HSE06 hybrid DFT run on cubic MgO [No. 225], vacancy-titanium pair (VMg–TiMg), charge +1, spin 1/2, about Cs symmetry, nucleus: Mg with 6 O at 2.01 to 2.23 Å, 2.23 Å from the atom with the most spin (remark: HSE06, which gave the structure, may spread the hole too far; the isotropic part lacks core polarization) finished: A_iso(²⁵Mg) = 5.60 MHz, axial component b of the ²⁵Mg hyperfine tensor (A_∥ = A_iso + 2b) = -0.79 MHz
r2SCAN molecular dynamics run on reorganized amorphous Si₃N₄ network with fluorine and NH present, one impact of a neutral 35 eV Ar atom, incident at 0° to the surface normal, trajectory 1.77 Å from H (height 0.7 Å above the top) and 1.30 Å from a top-level N, 0 K slab, depth zero at the host's highest atom and increasing inward (remark: one trajectory, not a mean; a learned potential made the glass) finished: projectile kinetic energy E_k at time 30.6 fs = 7.14 eV, projectile kinetic energy E_k at time 45 fs = 3.65 eV, projectile kinetic energy E_k at time 78.8 fs = 2.06 eV, projectile kinetic energy E_k at time 118.1 fs = 2.30 eV, projectile kinetic energy E_k at time 170.9 fs = 2.66 eV, projectile kinetic energy E_k at time 205.9 fs = 2.67 eV
r2SCAN meta-GGA run on Sn in hcp Ru at the symmetric tilt grain boundary with boundary plane (11-23) and rotation axis [1-100], solute swapped for a Ru atom 2.6 Å from the plane of the boundary, one per 0.83 nm² of boundary area (remark: this method missed its lab check) finished: E_seg relative to a substitutional site in bulk Ru (negative if bound) = -0.27 eV
PBEsol ΔSCF on HSE06 geometries run on a-ZrO₂-coated a-Al₂O₃, Zr atom (bonded to 5 O at 2.01 to 2.19 Å and 1 Al at 3.15 Å; 2.1 Å from the defect's centre; 1.0 Å into the amorphous ZrO2 from the interface) at an O vacancy (charge 0; 0.1 Å into the amorphous Al2O3 from the interface) in a stack (remark: atoms' shifts narrowly missed their lab check; one small model of the interface) finished: ΔBE(Zr 3d) vs. the interior mean of defect-free amorphous ZrO₂ = -0.48 eV, Zr 3d ΔBE (initial-state part, ref. mean BE inside a-ZrO₂ without the defect) = -0.16 eV, final-state contribution to the Zr 3d core-level shift relative to the mean line inside defect-free amorphous ZrO₂ = -0.32 eV
HSE06 + one-dimensional multiphonon theory run on tetragonal TiSrO₃, vacancy on the strontium sublattice (VSr), spin magnetic moments of 1 and 0 μB in charge states -1 and -2, respectively (remark: one charge is never the lowest (negative U); depends on the cell's size; may include a distortion of the host itself; from an extrapolated curve; other routes probably dominate; such values missed their lab check badly, and real capture can be far faster) finished: hole-capture cross section of the -2 charge state at 300 K, direct multiphonon process = 2.7e-17 cm², hole-capture cross section of the -2 charge state at 150 K, direct multiphonon process = 7.7e-19 cm², hole-capture cross section of the -2 charge state at 450 K, direct multiphonon process = 1.2e-16 cm², nonradiative hole capture coefficient at 300 K, direct multiphonon emission, for a centre initially in charge state -2 = 1.8e-10 cm³/s, apparent activation energy E_σ for hole capture at charge -2, from the cross-section near 300 K = 0.11 eV
harmonic transition-state theory on optB88-vdW//rev-vdW-DF2 run on oxygen-assisted abstraction Mo(CH₂CHCHCH₂)₃* + O* → Mo(CH₂CHCHCH₂)₂* + CH₂CHCH(CH₂)O* on Mo(110) precovered with 9.1 O per nm², A = 1.75 nm² (remark: the same calculation in rev-vdW-DF2 missed its lab check on clean surfaces' barriers; the barrier may be too high, as the path starts above the reactants' lowest state; the layer rearranges into a higher form than its reference, and a lower one may exist; only an estimate, as no saddle converged; may be too fast, as any rise to the separated fragments isn't counted) finished: lg(k_f/s⁻¹) at 200 °C, site-normalised, unit coverages = -20.1, lg(k_f/s⁻¹) at 300 °C, site-normalised, unit coverages = -13.9, lg(k_f/s⁻¹) at 400 °C, site-normalised, unit coverages = -9.5
r2SCAN+rVV10//rev-vdW-DF2 run on solid Zr(CH2tBu)(C5H5)2(Me) (CH2tBu has SMILES CC(C)(C)[CH2-]), molecular solid, SG Pbca, 8 f.u./cell (remark: the same calculation in rev-vdW-DF2 missed its lab check on differences between like compounds) finished: sublimation energy excluding zero-point and thermal contributions = 120.7 kJ mol⁻¹, molar enthalpy of sublimation at T = 298 K, taken as the electronic sublimation energy minus 2RT = 115.7 kJ mol⁻¹
DFT (PBEsol) run on amorphous InGaZnO4 with 6.9 OH per nm², band of the bend of OH bonded to Ga (one mode per cell) at the reacting site before the step O-H* + O-Si(SiCl3)Cl2* → (O)2Si(SiCl3)Cl* + HCl (earlier: Si2Cl6 binds at O-H and loses Cl as HCl; SiCl3 = trichlorosilyl), 1.2 nm² cell (remark: not checked against measurements; one small patch, and a learned potential made the glass) finished: IR intensity per cell from the dynamic dipole normal to the surface = 9.9 km/mol
HSE06 ΔSCF on r2SCAN geometries run on a-InGaZnO (In:Ga:Zn = 1:1:4), Zn atom (neighbours O at 1.91, 1.93 and 2.00 Å; H at 1.75 Å; nearest metal Zn at 2.82 Å; 1.75 Å from the defect) at an O vacancy holding one H (charge -1; as H on metal; the missing O was bonded to 1 In and 3 Zn; nearest metals Zn at 1.7 Å, Zn at 1.9 Å, Zn at 2.0 Å, In at 2.4 Å and Zn at 3.6 Å) (remark: not checked against measurements; a learned potential made the glass; it may ionize in a larger cell; metals trap two of the electrons, and in HSE06 such forms are almost never as stable as charge +1; includes a lasting rearrangement of the glass; without the cell's charged background, about 0.2 eV higher per unit of positive charge) finished: Zn 2p binding energy relative to the average for zinc in the defect-free film = 0.17 eV
r2SCAN on r2SCAN+rVV10 geometries run on F-covered Si(100)-p(2×1) with all dimers doubly occupied (one F per dimer Si), Ta atom (in C8H24N4Ta; bonded to 4 N, and to F of the surface) of reacted Ta(NMe2)5 (split into C8H24FN4Ta (with F from the slab, with no bond to the surface) and C2H6N (on Si)), coverage 0.85 × 10¹⁴ cm⁻² (remark: other products may be lower) finished: net Bader charge of the tantalum atom in the ground state = 2.62 e, q_Bader(Ta) with the core hole (hole charge included) = 2.35 e, ΔN_Bader of the adsorbate (core-hole state minus ground state, overestimates charge transfer) = 0.18
r2SCAN meta-GGA run on amorphous In-Zn-O with In:Zn = 1:5, Zn atom (bonded to 4 O; 3.78 Å from the defect) at an O vacancy (charge +2; the missing O was bonded to 1 In and 3 Zn; nearest metals Zn at 2.0 Å, Zn at 2.2 Å, Zn at 2.5 Å, In at 2.6 Å and In at 3.3 Å) (remark: not checked against measurements; a learned potential made the glass; without the cell's charged background, about 0.2 eV higher per unit of positive charge; with the core hole its sign may differ) finished: initial-state Zn 1s binding energy relative to the average for zinc in the defect-free film = 0.08 eV, Zn 1s BE shift (initial state only, same atom, defective minus pristine) = 0.06 eV
DD-r2SCAN run on alpha-Al2O3 [R-3c], Mg on Al's site next to interstitial H, net spin 1 μB at charge +1 and 0 μB at charge 0, in a metastable form at charge +1 (remark: one charge is never the lowest (negative U)) finished: configuration coordinate displacement ΔQ for the +1/0 transition = 1.99 amu^½ Å, largest atomic displacement between the +1 and 0 charge states = 0.23 Å
rev-vdW-DF2 run on CH3C(O)CHC(CH2)O adsorbed on Rh(100) finished: d_min(C–Rh), adsorbate C to surface Rh = 2.10 Å, d_min(O–Rh), adsorbate O to surface Rh = 2.08 Å, maximum C-C bond length within the adsorbate = 1.52 Å, longest C-O bond length in the adsorbate = 1.38 Å
ωB97M-V/SMD//B3LYP-D4 with no outer waters run on aqueous [Ti(C2H3O2)2(OH)3]⁻, distorted octahedral, singlet, ligand bound by 3 carboxyl O; ligand, in any protonation state: acetate finished: highest occupied MO energy = -10.182 eV, ε_LUMO (orbital may be diffuse) = 0.639 eV, solvation energy ΔE_solv in implicit solvent = -270.2 kJ mol⁻¹, dipole moment (origin at the center of mass) = 8.65 D
B3LYP-D4/C-PCM run on IM2 in H₃PO₄-assisted H2O cleavage of the Si–Ge bond of the SiGe model cluster SiH(OH)₂–GeH₃ in water, 3 further explicit waters, etchant at 1 mol/L, associative path; at this point: with the bond broken and a new group on the center finished: length of the Si–Ge bond to the leaving group = 4.385 Å
r2SCAN+rVV10//rev-vdW-DF2 run on SiHCl₃ on Co/Si-terminated CoSi(100) with 1.3 iPr-amd nm⁻² preadsorbed, 1.56 nm² cell, iPr-amd: N,N'-diisopropylacetamidinate (remark: the same calculation in rev-vdW-DF2 missed its lab check on clean surfaces; a pose with a barely broken bond is lower; an adsorbed state may be short-lived; it may split as it lands; the slab's lower magnetic state isn't used; the clean surface's cell may differ in width; it binds differently on the clean surface) finished: coverage-induced change in adsorption energy from the clean surface (positive if weaker) = 0.69 eV
binary-encounter-Bethe (BEB) theory on G0W0 levels//ωB97X-D3(BJ) run on gaseous WHF, name: fluorohydridotungsten (remark: not checked against measurements) finished: total ionization cross section at an incident electron energy of 10 eV = 0.341 Å², total ionization cross section at an incident electron energy of 12 eV = 0.983 Å², total ionization cross section at an incident electron energy of 15 eV = 2.10 Å², total ionization cross section at an incident electron energy of 20 eV = 3.88 Å², total ionization cross section at an incident electron energy of 30 eV = 5.98 Å², total ionization cross section at an incident electron energy of 50 eV = 7.44 Å²
HISS run on Hf on Si's site near the interface of monoclinic HfO2(001) on amorphous SiO2, 2.6 Å into the amorphous SiO2 from interface 2, at a site bonded to 4 O, Fermi level at the VBM of monoclinic HfO2, against hcp Hf and Si (remark: one site in one model; a hybrid's energy for a metal is a doubtful reference; not checked against measurements) finished: E_form(q = 0) = -0.64 eV
harmonic transition-state theory on RPBE//rev-vdW-DF2 run on H atom transfer from adsorbed SiH₂ to the Si-terminated (112) surface of tetragonal MoSi₂, leaving SiH* (remark: the surface itself rearranges) finished: log10 of the reverse rate constant in s⁻¹ at 300 °C, per site at unit coverages = 5.3
TASK run on H interstitial (H_i) near the interface, o-Hf₀.₅Zr₀.₅O₂(100) on a-Al₂O₃, amorphous Al₂O₃ layer, 5.4 Å away from interface 2, bonded to 1 oxygen when the charge is +1 and to 2 aluminum when it is -1 (remark: one site in one model; a metastable level in HSE06; its depth differs with its charge; the same calculation in HSE06 missed its lab check) finished: (0/-1) charge transition level above the VBM of orthorhombic Hf₀.₅Zr₀.₅O₂ = 1.71 eV
DFT (PBEsol) run on isolated Hf atom adsorbed at the B-type ledge of Pd(111) (triangular microfacet geometry) (remark: the same calculation in r2SCAN+rVV10 missed its lab check on metal adatoms; the program warned about an electronic state; one such structure, met by chance) finished: adsorption energy relative to the gas-phase atom after incorporation into or restructuring of the surface = -10.032 eV
RPBE//rev-vdW-DF2 run on Al(EtCp)(CH3)2 adsorbed on Al-terminated NiAl(100) (remark: the same calculation in rev-vdW-DF2 missed its lab check; an adsorbate's ring lies on the surface, and has nearly left its metal) finished: binding energy to the surface (negative if bound) = -1.01 eV, E_f [reference phases: Al(s), CH₄(g), H₂(g)] = 8.33 eV
r2SCAN+rVV10 run on free-standing HfO₂ slab (parent phase: monoclinic P21/c, orientation: (-111), cation layers: 5), with 1 adsorbed HF per face in a 44 Å² surface unit cell (remark: not checked against measurements) finished: avg. M–OH bond length (surface OH, bound to 2 cations) = 2.16 Å, average Bader charge of surface OH bonded to 2 cations = -0.67 e
rev-vdW-DF2 on r2SCAN+rVV10 geometries run on a-SiO₂ with OH:Si = 1:6 (Si₃₆O₇₅H₆ cell), reaction Si-OH + CH3OH → Si-OCH3 + H2O of one molecule with one Si-OH bond, at the bond with the lowest TS energy found (remark: barely checked against measurements; the glass is a bond-switching model; probably about 0.2 eV too low, to judge by coupled cluster on molecules) finished: activation energy E_a from the lowest-energy pre-reaction state at the bond = 0.88 eV